First-principles data

We ran DFT-r2SCAN on BaNi2Si2 (Cmcm) and found that its intermediate principal plasma energy normalized to the largest is 0.99, its α_sol (flat surface) is 51 %, its daylight transmittance at a film thickness of 10 nm is 36 %, its plasmonic quality factor −ε1/ε2 at 633 nm is 0.12, its spectral reflectance at 633 nm is 49 % and its absolute reflectance anisotropy between polarizations at 633 nm is 26 points.
We ran DFT-r2SCAN on tetragonal SmZrSn (No. 139) and found that its intermediate principal plasma energy normalized to the largest is 1, its α_sol (flat surface) is 51 %, its daylight transmittance at a film thickness of 200 nm is 0.00 %, its plasmonic quality factor −ε1/ε2 at 555 nm is 0.00, its spectral reflectance at 555 nm is 48 % and its absolute reflectance anisotropy between polarizations at 555 nm is 9 points.